Calculated properties

## benzene adsorbed on bare monoclinic WO3(001), coverage 0.92 per nm², intact
r2SCAN+rVV10 results
adsorption energy (negative if bound): -0.60 eV

## CHCCHCCCHCHO adsorbed on Ru(10-11)
RPBE//rev-vdW-DF2 results
remark: the same calculation in rev-vdW-DF2 missed its lab check
adsorption energy (negative if bound): -5.29 eV
formation energy (against CH4(g), H2O(g) and H2(g)): 8.96 eV

## C2H4 adsorbed on β-Si3N4(0001) with 6.0 F and 6.0 NH per nm², coverage 0.67 per nm², intact
ωB97M-V//r2SCAN+rVV10 results
remark: not checked against measurements
adsorption energy (negative if bound): -0.28 eV

## C2H2 adsorbed on Si-terminated t-MoSi2(112)
rev-vdW-DF2 results
remark: this method missed its lab check
adsorption energy (negative if bound): -2.32 eV
formation energy (against CH4(g) and H2(g)): 2.18 eV

## adsorbed AlHI2 on Al-terminated θ-CuAl2(001)
r2SCAN+rVV10//rev-vdW-DF2 results
remark: the same calculation in rev-vdW-DF2 missed its lab check
adsorption energy (negative if bound): -2.17 eV
formation energy (against Al(s), HI(g) and H2(g)): -3.62 eV

## NiCp2 adsorbed on hydroxylated monoclinic HfO2(-111), with 2.3 terminal OH and 2.3 bridging OH per nm², coverage 0.76 per nm², intact
HSE06-D3//r2SCAN+rVV10 results
remark: not checked against measurements
adsorption energy (negative if bound): -0.97 eV

## Si(100)-(2×1) with one OH and one H on each dimer (OH all on the same side of the row) and adsorbed TiI4, coverage 0.85 per nm², intact
r2SCAN+rVV10 results
remark: not checked against measurements
adsorption energy (negative if bound): -0.78 eV

## HI adsorbed on hydroxylated α-Al2O3(0001), with 15.3 bridging OH per nm², coverage 0.73 per nm², intact
rev-vdW-DF2//r2SCAN+rVV10 results
remark: not checked against measurements; at best metastable, as a reacted form is lower in r2SCAN+rVV10
adsorption energy (negative if bound): -0.41 eV

## SiCl4 adsorbed on Ni/Si-terminated NiSi(010) (axes b < a < c)
optB88-vdW//rev-vdW-DF2 results
remark: the same calculation in rev-vdW-DF2 missed its lab check
adsorption energy (negative if bound): -0.50 eV
formation energy (against HCl(g), SiH4(g) and H2(g)): -3.76 eV

## SiMe4 adsorbed on bare monoclinic ZrO2(-111), coverage 0.75 per nm², intact
RPBE-D3//r2SCAN+rVV10 results
remark: not checked against measurements
adsorption energy (negative if bound): -0.58 eV

## SF6 adsorbed on TiN(111) with O occupying all sites of the next N layer, coverage 1.08 per nm², intact
vdW-DF2 results
remark: not checked against measurements; an idealized termination; at best metastable, as a reacted form is lower in r2SCAN+rVV10
adsorption energy (negative if bound): -0.23 eV

## MoF6 on Mo(110) precovered with 0.5 ML O in threefold hollow sites, (2×1) cell, coverage 0.89 per nm², intact
vdW-DF2 results
remark: not checked against measurements; partly dissociated, with a bond stretched by over 18%; at best metastable, as a reacted form is lower in r2SCAN+rVV10; a bond of the surface opens
adsorption energy (negative if bound): -1.59 eV

## trisilylamine adsorbed on bare anatase TiO2(101), coverage 0.86 per nm², intact
rev-vdW-DF2//r2SCAN+rVV10 results
remark: not checked against measurements; at best metastable, as a reacted form is lower in r2SCAN+rVV10
adsorption energy (negative if bound): -0.75 eV

## Hf(NMe2)4 adsorbed on Si0.5Ge0.5(100)-(2×1), with one H on each dimer atom, coverage 0.82 per nm², intact
RPA@PBEsol//r2SCAN+rVV10 results
remark: not checked against measurements; one random arrangement of the alloy
adsorption energy (negative if bound): -0.48 eV

## ZrI4 on an otherwise clean Cu(111) surface, coverage 1.14 per nm², intact
r2SCAN+rVV10 results
remark: this method missed its lab check
adsorption energy (negative if bound): -3.08 eV

## Hf(OEt)4 adsorbed on amorphous SiO2 with 4.1 F per nm², coverage 0.69 per nm², intact
r2SCAN+rVV10 results
remark: not checked against measurements; one small patch, and a learned potential made the glass; counts from the monomer, though the vapour can be largely dimers; the surface is metastable, as it has a lower form
adsorption energy (negative if bound): -1.46 eV

## InCl3 on an otherwise clean Co(0001) surface, coverage 1.19 per nm², intact
r2SCAN+rVV10 results
remark: this method missed its lab check; counts from the monomer, though the vapour can be largely dimers; at best metastable, as a reacted form is lower in r2SCAN+rVV10
adsorption energy (negative if bound): -2.49 eV

## chd adsorbed on Rh(211), chd: 1,3-cyclohexadiene
rev-vdW-DF2 results
remark: this method missed its lab check
adsorption energy (negative if bound): -2.94 eV
formation energy (against CH4(g) and H2(g)): 3.61 eV

## Hf(NEt2)4 adsorbed on bare Cu2O(111), coverage 0.81 per nm², intact
RPBE-D3//r2SCAN+rVV10 results
remark: not checked against measurements
adsorption energy (negative if bound): -3.55 eV

## NO adsorbed on bare bixbyite Y2O3(111), coverage 0.52 per nm², intact
RPBE-D3//r2SCAN+rVV10 results
remark: not checked against measurements
adsorption energy (negative if bound): -0.47 eV

## Si2H6 adsorbed on hydroxylated rutile SnO2(110), with 4.7 terminal OH and 4.7 bridging OH per nm², coverage 0.78 per nm², intact
ωB97M-V//r2SCAN+rVV10 results
remark: not checked against measurements; depends on the slab's thickness; at best metastable, as a reacted form is lower in r2SCAN+rVV10
adsorption energy (negative if bound): -0.44 eV

## SiH2Cl2 adsorbed on θ-TaN(0001), with a full layer of NH in the places of the next N, coverage 1.12 per nm², intact
vdW-DF2 results
remark: not checked against measurements; an idealized termination
adsorption energy (negative if bound): -0.34 eV

## SiH2(NHtBu)2 adsorbed on bare AlN(10-10), coverage 0.59 per nm², intact
r2SCAN+rVV10 results
remark: not checked against measurements; partly dissociated, with a bond stretched by over 18%
adsorption energy (negative if bound): -4.54 eV

## CH3CHCH2 adsorbate on the Al/Ni-terminated NiAl(110) facet
r2SCAN+rVV10//rev-vdW-DF2 results
remark: the same calculation in rev-vdW-DF2 missed its lab check
adsorption energy (negative if bound): -0.55 eV
formation energy (against CH4(g) and H2(g)): 2.61 eV

## NH adsorbed on Ir(111), with a quarter layer of O in fcc hollows (2×2), coverage 0.98 per nm², intact
r2SCAN+rVV10 results
remark: not checked against measurements
adsorption energy (negative if bound): -4.28 eV

## SiCl3F adsorbed on Si-terminated C49-TiSi2(021) (axes a < c < b)
r2SCAN+rVV10//rev-vdW-DF2 results
remark: the same calculation in rev-vdW-DF2 missed its lab check
adsorption energy (negative if bound): -0.35 eV
formation energy (against HF(g), SiH4(g), HCl(g) and H2(g)): -4.21 eV

## Si2Cl6 on free-standing monolayer MoS2 with 1/16 of the top-layer S atoms removed, coverage 0.72 per nm², intact
RPBE-D3//r2SCAN+rVV10 results
remark: not checked against measurements
adsorption energy (negative if bound): -0.60 eV

## O3 adsorbed on the clean InP(110) surface, coverage 0.68 per nm², intact
HSE06-D3//r2SCAN+rVV10 results
remark: the same calculation in r2SCAN+rVV10 missed its lab check; at best metastable, as a reacted form is lower in r2SCAN+rVV10
adsorption energy (negative if bound): -1.28 eV

## NbCp(CO)4 adsorbed on Si-terminated NbSi2(10-12) precovered with 15.6 Nb per nm², 2.05 nm² cell
r2SCAN+rVV10//rev-vdW-DF2 results
remark: the same calculation in rev-vdW-DF2 missed its lab check on clean surfaces; the surface itself rearranges; it may split as it lands
adsorption energy (negative if bound): -9.98 eV

## CH3CH2CH3 adsorbate on the Co/Si-terminated CoSi(100) facet
r2SCAN+rVV10//rev-vdW-DF2 results
remark: the same calculation in rev-vdW-DF2 missed its lab check; the slab's lower magnetic state isn't used
adsorption energy (negative if bound): -0.54 eV
formation energy (against CH4(g) and H2(g)): 0.97 eV

## MoOI4 adsorbed on Si-terminated Mo3Si(110)
RPBE//rev-vdW-DF2 results
remark: the same calculation in rev-vdW-DF2 missed its lab check
adsorption energy (negative if bound): -2.20 eV
formation energy (against Mo(s), HI(g), H2O(g) and H2(g)): -3.10 eV

## CO2 on the fully Si–H terminated 4H-SiC(0001) surface, coverage 1.02 per nm², intact
HSE06-D3//r2SCAN+rVV10 results
remark: not checked against measurements
adsorption energy (negative if bound): -0.16 eV